Computed values

compound  symmetry  system  functional  result
CuBaAs  P-6m2  -  HSE  theoretical lowest direct band-gap energy E<sub>dir</sub> 1.321 eV; Hill-averaged shear modulus G<sub>H</sub> 36.61 GPa; isotropic Young's modulus in the Voigt–Reuss–Hill (VRH) scheme 89.47 GPa; single-crystal elastic constant C11 116.8 GPa; single-crystal elastic constant C12 32.31 GPa; single-crystal elastic constant C13 21.75 GPa
AuAgN<sub>4</sub>Te<sub>2</sub>  P-1  +1.5% uniaxial strain along [010]  rVV10  lowest optical phonon frequency at Γ (imaginary shown as negative) 41.14 cm-1
InSrClBr<sub>2</sub>  P2<sub>1</sub>/m  -  GGA-PBEsol  theoretical bandgap 2.71 eV
InPd<sub>2</sub>Pt<sub>2</sub>  Immm  -  r2SCAN+D3(BJ)  average DOS within approximately ±0.2 eV of the Fermi level 0.727 states/eV per atom